DFT results

- cleavage of the Si–O bond by aqueous OH⁻ in the Si(OSiH3)2F-OSiH3 cluster model of SiO2, 3 additional explicit water molecules, 1 M etchant, associative mechanism: LC-ωPBE-D3(BJ)/SMD//B3LYP-D4 (remark: this method missed its lab check) largest free energy barrier at 25 °C measured from the reactants or any preceding minimum 50.6 kJ mol⁻¹, log10(k_Eyring/s⁻¹) per bond at 25 °C with 1 mol/L etchant 3.9
- the aqueous cleavage of the Si-C bond of Si(CH3)2(OH)-CH3 (a cluster model of a low-k organosilicate) by OH⁻, 3 further explicit waters, etchant at 1 mol/L, an alternative to the lowest path found, associative path: LC-ωPBE-D3(BJ)/SMD//B3LYP-D4 (remark: this method missed its lab check) largest free energy barrier at 25 °C measured from the reactants or any preceding minimum 164.0 kJ mol⁻¹
- Si-N cleavage reaction in silicon nitride wet etching by aqueous HF2⁻ (model cluster Si(NH2)2F-NHSiH3), 3 additional explicit water molecules, 1 M etchant, associative mechanism, second alternative to the lowest pathway found: PBE0-D3(BJ)/SMD//B3LYP-D4 (remark: this method missed its lab check; ωB97M-V's Si-N barriers are far below those from measured etch rates) largest free energy barrier at 25 °C measured from the reactants or any preceding minimum 57.4 kJ mol⁻¹
- the aqueous cleavage of the Si-N bond of Si(NH2)3-N(CH3)2 (a cluster model of SiCN) by OH⁻, 3 further explicit waters, etchant at 1 mol/L, associative path: PBE0-D3(BJ)/SMD//B3LYP-D4 (remark: this method missed its lab check; ωB97M-V's Si-N barriers are far below those from measured etch rates) largest free energy barrier at 25 °C measured from the reactants or any preceding minimum 69.9 kJ mol⁻¹, log10(k_Eyring/s⁻¹) per bond at 25 °C with 1 mol/L etchant 0.5
- the aqueous cleavage of the Si-N bond of SiF3-NHSiH3 (a cluster model of silicon nitride) by F⁻, 3 further explicit waters, etchant at 1 mol/L, associative path: r²SCAN-D4/SMD//B3LYP-D4 (remark: this method missed its lab check; ωB97M-V's Si-N barriers are far below those from measured etch rates) largest free energy barrier at 25 °C measured from the reactants or any preceding minimum 34.0 kJ mol⁻¹, log10(k_Eyring/s⁻¹) per bond at 25 °C with 1 mol/L etchant 6.8
- the aqueous cleavage of the Si-N bond of Si(NH2)3-NH2 (a cluster model of silicon nitride) by HCl, 3 further explicit waters, etchant at 1 mol/L, its parts already together, direct path with no adduct: ωB97M-V/C-PCM//B3LYP-D4 (remark: this method missed its lab check; a lower path may exist; ωB97M-V's Si-N barriers are far below those from measured etch rates) largest free energy barrier at 25 °C measured from the reactants or any preceding minimum 59.1 kJ mol⁻¹, log₁₀(k_TST/s⁻¹) per bond (25 °C, [preassociated etchant] = 1 M) 2.4
- Si-N cleavage reaction in silicon nitride wet etching by aqueous HF2⁻ (model cluster SiF3-NHSiH3), extra explicit waters: 3, etchant: 1 M, mechanism: associative, path: alternative to the lowest found: LC-ωPBE-D3(BJ)/SMD//B3LYP-D4 (remark: this method missed its lab check; the vibrations don't confirm a saddle; ωB97M-V's Si-N barriers are far below those from measured etch rates) largest free energy barrier at 25 °C measured from the reactants or any preceding minimum 33.4 kJ mol⁻¹
- the aqueous cleavage of the In-P bond of In(OH)2(H2O)-PH2 (a cluster model of InP) by HF2⁻, 3 further explicit waters, etchant at 1 mol/L, a path on which the metal first binds the new group: ωB97M-V/C-PCM//B3LYP-D4 (remark: this method missed its lab check; the metal has fewer neighbors than in many solids, so may react far more easily than its film; the metal may hold too few waters; ωB97M-V's barriers on metals are below measured ones) ΔG‡ at 25 °C (maximum rise in G from the reactants or any prior on- or off-path minimum) 89.6 kJ mol⁻¹, log10(k_Eyring/s⁻¹) per bond at 25 °C with 1 mol/L etchant -2.9